DFT results

AcSn2Br7 [Cmc21] / r²SCAN+rVV10 / net spin moment: 0.0 μB/atom
MnTe [P-3m1] / r2SCAN / net spin moment: 0.0 μB/atom
FeIn2O4(OH) [P3m1] / r2SCAN / net spin moment: 0.0 μB/atom
CaAu2ZnSi [P4/nmm] / r2SCAN / net spin moment: 0.0 μB/atom
Sr4MnO5 [C2] / r²SCAN+U / net spin moment: 0.0 μB/atom
BaGaSi [P-6m2] / r²SCAN+rVV10 / net spin moment: 0.0 μB/atom
LaMoSbO6 [P-421m] / r²SCAN+rVV10 / net spin moment: 0.0 μB/atom
cubic perovskite CsHgF3 / r2SCAN / net spin moment: 0.0 μB/atom
orthorhombic perovskite LaGaO3 / HSE06 / net spin moment: 0.0 μB/atom
2H-WSe2 [P63/mmc] / r²SCAN+D4 / net spin moment: 0.0 μB/atom
V3PS3 [P63/m] / r2SCAN / net spin moment: 0.0 μB/atom
Si(NH3)H2I2 [Pmn21] / r²SCAN+D4 / net spin moment: 0.0 μB/atom
K3LuBr6 [R-3c] / r²SCAN+rVV10 / net spin moment: 0.0 μB/atom
AgHg2InS4 [Cm] / r2SCAN / net spin moment: 0.0 μB/atom
Hf3GaC [Pm-3m] / PBE / net spin moment: 0.0 μB/atom
Hg5Te2I2 [C2/m] / rev-vdW-DF2 / net spin moment: 0.0 μB/atom
CuMoO4-III [P-1] / r2SCAN / net spin moment: 0.0 μB/atom
Ba2MgTeO6 [Fm-3m] / HSEsol / net spin moment: 0.0 μB/atom
Cs2LiInF6 [Fm-3m] / PBE0 / net spin moment: 0.0 μB/atom
Na2HfO3 [C2/m] / r2SCAN / net spin moment: 0.0 μB/atom
MnPtF6 [R-3] / r2SCAN / net spin moment: 0.0 μB/atom
Pb2AlOsO6 [R-3] / r2SCAN / net spin moment: 0.0 μB/atom
Lu2CSe [R-3m] / rev-vdW-DF2 / net spin moment: 0.0 μB/atom
CdFeF6 [P-31c] / r²SCAN+U / net spin moment: 0.5 μB/atom